Mo3ZrC4 in I4/mmm was studied in DFT-r2SCAN, where its density equals 8.116 g/cm³, its mean NN distance equals 2.201 Å, its a equals 4.444 Å, its c equals 8.850 Å and its average nearest-neighbor distance at the 6-coordinate Mo site equals 2.215 Å.